| Formula | Case | Method | Remark | Result |
|---|---|---|---|---|
| second intermediate formed as aqueous H₂O₂ oxidizes the Al-As bond of AlCl₂(H₂O)-AsH₂ (cluster model of AlAs) | 3 further explicit waters, etchant at 1 mol/L, multistep oxidation; at this point: with the bond whole and a new group other than water on the metal | B3LYP-D4/C-PCM | - | Al–As_LG distance (LG: leaving group) 2.743 angstrom |
| Mo(110)-(2×1)-O (θ = 1/2, 3-fold hollow sites) | surface Mo atom (bonded to 10 Mo, and to O of the adsorbate; 1.2 Å below the adsorbate-free surface's top heavy atom) beside reacted 2,2,6,6-tetramethyl-3,5-heptanedione (enol) (split into C11H19O2 (on Mo) and H (on O)), coverage 0.55 per nm² | PBEsol ΔSCF on r2SCAN+rVV10 geometries | its lab check passed, but had no case like this; other products may be lower | Mo 3d5/2 binding energy (referenced to the Fermi level, calibrated to one measured line) 227.71 eV; Mo 3d5/2 binding energy shift relative to the substrate peak -0.19 eV |
| F diffusing outward at the W(100) surface | 1.2 F atoms/nm², from its most stable site 2.15 to 4.3 Å deep to that up to 2.15 Å deep | RPBE + harmonic transition-state theory on rescaled rev-vdW-DF2 geometries and vibrations | not checked against measurements | log₁₀ k (T = 200 °C, k in s⁻¹) 12.5; log₁₀ k (T = 300 °C, k in s⁻¹) 12.6; log₁₀ k (T = 400 °C, k in s⁻¹) 12.6 |
| cleavage of the Hf–O bond by HCl in water for the HfF₃-OHf(OH)₃ cluster model of HfO₂ | 3 further explicit waters, etchant at 1 mol/L, its parts already together, a path on which the metal first binds the new group | LC-ωPBE-D3(BJ)/SMD//B3LYP-D4 | this method missed its lab check; the metal has fewer neighbors than in many solids, so may react far more easily than its film; the metal may hold too few waters; ωB97M-V's barriers on metals are below measured ones; forms with a further bridge, which can be much lower, were left out | maximum Gibbs energy rise from the reactants or any minimum to a later transition state at 25 °C 66.4 kJ mol⁻¹; log10 of the pseudo-first-order Eyring rate constant per bond in s⁻¹ at 25 °C and 1 mol/L preassociated etchant 1.2 |
| amorphous Ga-Zn mixed oxide with a molar Ga-to-Zn ratio of 1:2 | O atom (of a hydroxyl; neighbours Zn at 2.06 Å (which has 4 O), Zn at 2.21 Å (4 O), Zn at 2.30 Å (5 O); H at 0.973 Å; 0.97 Å from the defect) at interstitial H (charge +1; as a hydroxyl; nearest metals Zn at 2.5 Å, Zn at 2.5 Å, Zn at 2.7 Å, Zn at 2.9 Å and Zn at 3.2 Å), 1 eV broadening, energy scale calibrated to ZnO's measured peak | r2SCAN with a full core hole | such values missed their lab check; a learned potential made the glass; includes a lasting rearrangement of the glass | rising-edge energy at 0.25 Mb in the O K-edge absorption spectrum 533.27 eV; O K-edge XAS centroid (528–548 eV) 538.66 eV; O K-edge NEXAFS peak position (1st of 2) 535.5 eV; position of the 2nd of 2 oxygen K-edge absorption peaks 537.9 eV |
| amorphous Si2N2O with 1.7 NH2, 3.4 OH and 3.4 NH per nm² | etch step (*NH)2(*O)SiF + HCl(g) → (*NH)(*O)SiClF + *NH2 (HCl breaking the Si-N back bond), at the Si that starts bonded to F at 1.59, O at 1.64, N at 1.69 and N at 1.71 Å, whose 1.71 Å bond breaks, 1.18 nm² cell | HSE06-D3(BJ)//r2SCAN+rVV10 | not checked against measurements; a proton is already shared or passed in the adsorbed state; one patch of a glass that a learned potential made; one site of one small amorphous model; the surface is metastable, as it has a lower form | reactant adsorption energy (negative if bound) -0.91 eV |
| Co(iPr-amd)2 adsorbed on Si-terminated CoSi2(111) precovered with 6.1 Co per nm² | 1.49 nm² cell, iPr-amd: N,N'-diisopropylacetamidinate | rev-vdW-DF2 | the program warned about an electronic state | net QTAIM charge on the adsorbate -0.95 e; ΔΦ (after minus before adsorption) -1.47 eV; highest adsorbate normal-mode frequency (harmonic approximation) 3124 1/cm |
| (NH₂ + H)/AlN(10-10) at full coverage (one NH₂ atop each surface Al, one H atop each surface N) | band of the antisymmetric Al-N stretch of NH bonded to three Al (2 modes per cell) at the reacting site after the step N-H* + N-Hf(NH2)3* → (N)2Hf(NH2)2* + NH3 (earlier: HfCl4 binds at N-H and loses Cl as HCl, then NH3 replaces the grafted group's Cl with NH2, releasing HCl (three times)), 0.9 nm² cell | GGA-PBEsol | not checked against measurements; the product may have lower forms; less sure, as it couples to atoms that were held | absolute IR intensity A per cell (E-field perpendicular to the surface) 2.5 km/mol |